When Cl loss from WOCl4* to give WOCl3* and Cl* on the Si-terminated (112) facet of tetragonal-phase WSi2 already carrying 12.1 O adatoms per nm² (periodic surface cell of 1.24 square nanometres) is calculated with RPBE//rev-vdW-DF2 (remark: the surface itself rearranges; the layer rearranges into a higher form than its reference, and a lower one may exist; an adsorbed state may be short-lived; the barrier may be far too high, as the path may not begin at the reactant's lowest pose; may include a further rebuilding of the surface; a lower path, on which other bonds change too, may exist), the E_a,rev (from separately adsorbed products) is 0.94 eV.
We ran DFT-PBEsol on a coherent, periodic (001) multilayer of perovskite-phase BaTiO3 and BaSnO3 (1 and 1 cation planes in turn, stress-free, space group Amm2, pseudocubic axes a ≤ b) (remark: the same calculation in r2SCAN+rVV10 missed its lab check) and found that its wavenumber of the soft transverse optical phonon polarised along a is 127 cm⁻¹, its soft-mode frequency along the b axis is 127 cm⁻¹, its frequency of the soft mode polarized along c is 139 cm⁻¹, its fractional soft-mode contribution to ε_ion along a is 0.12, its soft-mode fraction of the ionic dielectric constant along b is 0.12 and its ratio of the soft-mode dielectric strength to the ionic permittivity along c is 0.26.
When manganese diffusion via vacancies in titanium disilicide (TiSi2) (Cmcm, No. 63) (substituting for Ti, with an Ti vacancy partner, cell setting a < c < b) is calculated with optB86b-vdW on r²SCAN geometries (remark: not checked against measurements), the binding energy of the solute–vacancy pair (positive values mean binding) is 0.04 eV.
We ran r²SCAN+rVV10 on the band of the antisymmetric N-C stretch of CH3 bonded to N (mixed with the rock of CH3 bonded to N; the lower in wavenumber of 2 such; one mode per cell) at the reacting site after the step Hf(NMe2)4 → Hf(NMe2)3* + NMe2* on bare Ge(100), with buckled dimers (p(2×2)) (1.3 nm² cell) (remark: not checked against measurements; the product may have lower forms) and found that its per-cell infrared absorption intensity for light polarized normal to the surface is 1.7 km/mol.
When an ordered monolayer of the thiol C11H25NS (R-SH → RS* + H*, R = 11-aminoundecyl, H* on a surface anion) on pristine AlN(10-10) (4.32 molecules/nm², 2 per cell) is calculated with optB88-vdW on rev-vdW-DF2 geometries (remark: this kind of calculation missed its lab check; such changes were mostly too negative), the ΔΦ (vacuum level shift, no band bending) is -0.57 eV.
When the reaction SiH4(g) → SiH3* + H* (dissociative adsorption; SiH3 goes to the Ge atom and H to the B atom) at the two atoms of one dimer (bare Ge and bare B) on 2×1 reconstruction of the clean Ge(001) surface (2.56 nm² simulation cell) is calculated with r²SCAN+rVV10 (remark: not checked against measurements), the energy of the product relative to the separated reactants is -1.73 eV.
When a complex of a zirconium dopant on a hafnium site and a lutetium dopant on a hafnium site in baddeleyite-type hafnium oxide (charge 0, spin 1/2, about C1 symmetry, nucleus: Lu with 7 O at 2.14 to 2.33 Å, part of the defect, 2.25 Å from the atom with the most spin) is calculated with PBEsol on HSE06 geometries (remark: the isotropic part lacks core polarization), the Fermi contact hyperfine coupling of ¹⁷⁵Lu is -19.5 MHz and the anisotropic ¹⁷⁵Lu hyperfine constant b (A∥ = a + 2b) is 2.35 MHz.
We ran rev-vdW-DF2 on a cluster of 2 Mg atoms on the bare GaAs(110) surface (minimum-energy configuration found, non-reacted with the surface) (remark: the same calculation in r2SCAN+rVV10 missed its lab check) and found that its energy gain per atom on clustering of isolated adatoms (positive if clustering is favorable) is -0.16 eV, its energy cost of splitting off one atom as an isolated adatom is -0.32 eV, its formation energy per atom with respect to bulk metal is 0.24 eV and its per-atom atomisation energy of the adsorbed cluster into gas-phase atoms, leaving the clean slab is 1.13 eV.
When the metathesis reaction Ta(CH3)2F3 + Al(CH3)3 → Ta(CH3)3F2 + Al(CH3)2F in the gas phase is calculated with collision-limit rate theory on PBE0-D3(BJ)//ωB97X-D3(BJ) (remark: not checked against measurements; no saddle was found, and the real rate may be far lower), the common logarithm of an upper bound on the second-order rate coefficient in cm³ molecule⁻¹ s⁻¹ at 100 °C in the infinite-pressure limit is -9.5, the common logarithm of an upper bound on the second-order rate coefficient in cm³ molecule⁻¹ s⁻¹ at 200 °C in the infinite-pressure limit is -9.5, the common logarithm of an upper bound on the second-order rate coefficient in cm³ molecule⁻¹ s⁻¹ at 300 °C in the infinite-pressure limit is -9.5 and the common logarithm of an upper bound on the second-order rate coefficient in cm³ molecule⁻¹ s⁻¹ at 400 °C in the infinite-pressure limit is -9.4.
We ran DFT-r2SCAN on oxygen interstitial near the heterointerface of an amorphous HfO2 film on amorphous InGa3Zn2O8 (0.4 Å into the amorphous InGa3Zn2O8 from interface 2, bonded to 1 Ga + 1 Hf + 1 O at charge 0, bonded to 1 Ga + 2 Hf + 1 Zn at charge -2) (remark: one site in one model; a metastable level in HSE06; the glass itself may hold the carrier; the same calculation in HSE06 missed its lab check) and found that its thermodynamic charge-state transition energy (0/-1) measured from the valence band top of amorphous InGa3Zn2O8 is 1.12 eV and its thermodynamic charge-state transition energy (-1/-2) measured from the valence band top of amorphous InGa3Zn2O8 is 0.76 eV.
When a Zn atom (bonded to 4 O; to 3 O without the defect; 3.96 Å from the defect) at an O vacancy (charge 0; the missing O was bonded to 1 In and 3 Zn; nearest metals Zn at 1.7 Å, In at 2.4 Å, Zn at 2.4 Å, Zn at 2.7 Å and Zn at 3.0 Å) in amorphous In-Zn oxide (In:Zn = 1:2) is calculated with DFT-r2SCAN (remark: such values missed their lab check; a learned potential made the glass), the C_Q(⁶⁷Zn) is 19.3 MHz and the asymmetry parameter of the nuclear quadrupole interaction is 0.57.
When the band of the symmetric Si-Cl stretch of Cl bonded to Si (mixed with the Si-Si stretch of Si bonded to three Cl and Si; the higher in wavenumber of 2 such; one mode per cell) at the reacting site after the step SiCl4(g) → SiCl3* + Cl* (at two bonded surface atoms (bare Si and bare Si)) on otherwise H-covered Si(110) (1.3 nm² cell) is calculated with r²SCAN+rVV10 (remark: the product may have lower forms), the average length of the stretching bonds is 2.048 Å, the Cartesian IFC between the bonded atoms in the bond direction is 14.5 eV/Å² and the relative weight of the specified vibration in the band is 53 %.
We ran TASK on O-vacancy defect near the interface of an amorphous ZrO2 film on amorphous Al2O3 (5.4 Å deep in a-ZrO2, measured from interface 1) (remark: one site in one model; a metastable level in HSE06; the glass itself may hold the carrier; a lower structure may be missing; the same calculation in HSE06 missed its lab check) and found that its thermodynamic charge-state transition energy (+2/+1) measured from the valence band top of amorphous ZrO2 is 3.69 eV.
When adsorbed N2 on Al-terminated Ni2Al3(10-11) is calculated with optB88-vdW//rev-vdW-DF2 (remark: the same calculation in rev-vdW-DF2 missed its lab check on binding energies), the ΔG_ads (harmonic approximation, 200 °C, 10 Pa) is -0.13 eV, the ΔG_ads (harmonic approximation, 300 °C, 10 Pa) is 0.12 eV and the ΔG_ads (harmonic approximation, 400 °C, 10 Pa) is 0.37 eV.
When InAlP2 (P-4m2) with Te on 3.12% of the P sites (6.8×10²⁰ cm⁻³) (ordered alloy, periodic array of neutral dopants, at the undoped r2SCAN lattice, no spin-orbit coupling) is calculated with DFT-r2SCAN (remark: not checked against measurements), the energy of the conduction valley at 0.21 of the way from Γ to Z relative to the band edge in the undoped host is 0.133 eV, the variation with doping of E_c − E_CBM for the valley at 0.21 of the way from Γ to Z is 0.021 eV, the energy of the R-point conduction-band valley above the conduction-band minimum (undoped host) is 0.264 eV and the change on doping in the energy of the conduction valley at R relative to the band edge is 0.027 eV.
We ran HSE06 ΔSCF on r²SCAN+rVV10 geometries on a surface O atom (bonded to 3 Ti, and to Cl of the adsorbate; 0.5 Å below the adsorbate-free surface's top heavy atom) beside intact adsorbed ClF3 on clean (101)-oriented anatase-type TiO2 surface (adsorbate coverage of 0.86 per nm²) (remark: its lab check passed, but had no case like this; at best metastable, as a reacted form is lower) and found that its O 1s core ionization energy (relative to the vacuum level of the surface with no adsorbate, calibrated using one experimental peak) is 536.53 eV and its E_B(O 1s) − E_B(substrate O 1s) is 0.89 eV.
We ran rev-vdW-DF2 with spin-orbit coupling on a bilayer of SnSSe (Se-Sn-S from the bottom) on SnSSe (S-Sn-Se from the bottom) in AbC BcA stacking (registry given bottom first, anions in caps) (remark: not checked against measurements) and found that its valence band maximum at the Γ point with respect to the top-surface vacuum level is -6.318 eV, its layer 1 character of the valence-band maximum (bottom layer = 1) is 50 %, its layer 2 character of the valence-band maximum (bottom layer = 1) is 50 %, its E_CBM at M w.r.t. the vacuum above the top surface is -5.887 eV, its layer-resolved CBM weight (layer 1, numbered bottom to top) is 50 % and its layer-resolved CBM weight (layer 2, numbered bottom to top) is 50 %.
When atomic fluorine occupying a subsurface interstice of aluminum/ruthenium-terminated RuAl(110) (weakest-bound F at 5.3 atoms/nm² (4/cell), most stable site at 2.15–4.3 Å depth, others still adsorbed) is calculated with rev-vdW-DF2 (remark: this method missed its lab check on pure metals; metastable, as a structure with a displaced host atom lies over 1 eV lower), the energy relative to adsorbed F is 3.78 eV.
When HfO2 (polar orthorhombic, Pca2_1) co-doped with La on 3.12% and Y on 3.12% of cation sites, with charge-compensating vacancies on 1.56% of the O sublattice (zero stress, single Hf30LaYO63 SQS, single domain, axis 1 ∥ long axis, axis 3 ∥ P (fluorite reference)) is calculated with DFT (LDA) (remark: not checked against measurements), the elastic tensor component C11 is 404 GPa, the elastic tensor component C22 is 384 GPa, the elastic tensor component C33 is 378 GPa, the elastic tensor component C23 is 129 GPa, the elastic tensor component C13 is 129 GPa and the elastic tensor component C12 is 161 GPa.
When a complex of a silicon dopant on a boron site and a carbon dopant on a nitrogen site in h-boron nitride (at the measured lattice, charge +1, spin 1/2, about Cs symmetry, nucleus: N with 3 B at 1.43 to 1.46 Å, 2.47 Å from the atom with the most spin, mean of 2 alike) is calculated with DD-PBE0 on HSE06 geometries, the isotropic part of the nitrogen-14 hyperfine tensor is 2.77 MHz, the ¹⁴N anisotropic hyperfine constant b (A∥ = a + 2b) is 1.86 MHz, the ¹⁴N nuclear quadrupole coupling constant is -0.50 MHz and the site spin magnetisation (Voronoi-cell integration) is 0.033 electrons.
We ran rev-vdW-DF2 on Ru(tmm)(CO)3 adsorbed on Ru(0001) precovered with 7.5 CO per nm² (1.59 nm² cell, tmm: trimethylenemethane) and found that its d_max(C-C) within the adsorbate is 1.49 Å and its length of the longest C-O bond within the adsorbed species is 1.25 Å.
We ran DD-PBE0 on HSE06 geometries on Si on Ga's site next to Te on P's site in zinc-blende GaP (F-43m) (charge +1, spin 1/2, about C3v symmetry, nucleus: Si with 3 P at 2.24 Å and 1 Te at 2.87 Å, part of the defect and with the most spin) (remark: this charge is never the stable one; the isotropic part lacks core polarization) and found that its ²⁹Si isotropic hf coupling (A_xx + A_yy + A_zz)/3 is -220 MHz and its b(²⁹Si) (A∥ = a + 2b) is -43.5 MHz.
We ran HSE06 at r²SCAN's lattice on a complex of a nitrogen-site vacancy and a sulfur dopant on a nitrogen site in gallium nitride (GaN) (charge 0, Cs symmetry, local vibrational mode: the highest of 3, mainly a stretch of Ga-S, in a phonon gap) (remark: its lab check passed, but had no case like this; the structure may be metastable in r2SCAN) and found that its harm. freq. is 382 cm⁻¹.
When the cleavage of the Si–Ge bond by aqueous HF2⁻ in the Si(GeH3)(OH)F-GeH3 cluster model of SiGe (3 added explicit waters, c(etchant) = 1 mol/L, along the associative path) is calculated with ωB97M-V/SMD//B3LYP-D4 (remark: this method missed its lab check), the Gibbs free energy of the reactant complex relative to the separated reactants at 25 °C is 18.3 kJ/mol, the ΔG of TS1 for Si-F bond formation at 25 °C with respect to the separate reactants is 22.6 kJ/mol, the Gibbs free energy of the first intermediate (adduct) relative to the separated reactants at 25 °C is 5.7 kJ/mol, the relative Gibbs energy ΔG of INT2 (bond cleaved, incoming group bound to the central atom, 25 °C, separated reactants as zero) is 22.6 kJ/mol, the relative Gibbs energy of the third transition state (hydrogen transfer, 25 °C, separated reactants = 0) is 27.0 kJ/mol and the ΔG of the product complex vs. separated reactants (25 °C) is -115.8 kJ/mol.
We ran DFT-r2SCAN on the F-for-O substitution in amorphous Ga-Zn oxide with 1 Ga to every 2 Zn (E_F at the CBM, chemical potentials referenced to ½F2 and ½O2) (remark: a learned potential made the glass; not checked against measurements) and found that its standard deviation of the formation energy over sites, charge state +1 is 0.28 eV.
When iron diffusion via vacancies in gold (Au) (Fm-3m, No. 225) (substitutional on the Au site, paired with V_Au) is calculated with optB86b-vdW on r²SCAN geometries (remark: not checked against measurements), the migration barrier in all three dimensions is 0.84 eV, the highest transition-state energy among the impurity hops, referenced to the ground-state impurity–vacancy complex is 0.84 eV and the binding energy of the solute–vacancy pair (positive values mean binding) is 0.02 eV.
When a Ga atom (bonded to 4 O at 1.80 to 1.90 Å) in amorphous gallium zinc oxide with an atomic Ga:Zn ratio of 5:1 (no defects, quench #7) is calculated with r²SCAN with semicore states (remark: such values missed their lab check; a learned potential made the glass), the NQCC C_Q for Ga-71 is 17.9 MHz.
We ran DFT-r2SCAN on Nb_Ga-substituted α-Ga2O3 (R-3c) at an Nb fraction of 1.56% on the Ga site, 6.5×10²⁰ cm⁻³ (non-SOC calculation, ordered array of neutral impurities, host at its undoped r2SCAN lattice constants) (remark: not checked against measurements; dopant states pin the Fermi level, so the carrier count is an estimate) and found that its VBM shift upon doping, with host-core alignment is -0.019 eV, its band-unfolding weight of the VBM state is 98 %, its Nb character of the VBM is 0.1 %, its minority-spin VBM minus majority-spin VBM is 0.003 eV, its CBM energy of the doped crystal relative to the pristine CBM, after alignment at the host cores is 0.049 eV and its Bloch spectral weight of the CB edge is 98 %.
We ran r²SCAN ΔSCF on r²SCAN+rVV10 geometries on an F atom (in ClF; bonded to Cl; accepting an H bond from O) of reacted ClF3 (split into ClF2O (with O from the slab, on In) and F (on In)) on a-InGaZnO4 with OH coverage of 6.9 nm⁻² (adsorbate coverage of 0.86 per nm²) (remark: not checked against measurements; one small patch, and a learned potential made the glass; the surface is metastable, as it has a lower form; other products may be lower) and found that its initial-state contribution to the F 1s XPS shift relative to F bonded to Cl in the isolated ClF3 molecule, averaged over 3 such atoms is -1.83 eV.
When the band of the bend of OH bonded to Si (one mode per cell) at the reacting site after the step O-HfCl3* + MeOH → O-HfCl2(OMe)* + HCl (earlier: HfCl4 binds at O-H and loses Cl as HCl) on SiO2(101) (α-cristobalite, 4.9 single silanols/nm²) (slab model with a cell area of 1.6 nm²) is calculated with r²SCAN+rVV10 (remark: such values missed their lab check in r2SCAN+rVV10; the product may have lower forms), the harm. freq. is 1042 cm⁻¹ and the harmonic vibrational frequency upon H-to-D isotopic substitution is 782 cm⁻¹.
When gaseous InMe2(iPr-amd) (name: (N,N'-diisopropylacetamidinato)dimethylindium) is calculated with binary-encounter-Bethe (BEB) theory on G0W0 levels//ωB97X-D3(BJ) (remark: not checked against measurements), the Maxwellian EII rate coefficient at kT_e = 2 eV is 1.2e-15 m³/s, the Maxwellian EII rate coefficient at kT_e = 3 eV is 8.7e-15 m³/s, the Maxwellian EII rate coefficient at kT_e = 5 eV is 5.4e-14 m³/s and the Maxwellian EII rate coefficient at kT_e = 10 eV is 2.7e-13 m³/s.
When the band of the symmetric C-H stretch of CH2 bonded to C and Ir (mixed with the antisymmetric C-H stretch of CH3 bonded to C; one mode per cell) at the reacting site before the step ZnEt* → Zn* + Et* (earlier: ZnEt2 dissociates at its bond to Et) on Ir(111) with no preadsorbed species (slab model with a cell area of 1.0 nm²) is calculated with rev-vdW-DF2, the average length of the stretching bonds is 1.103 Å.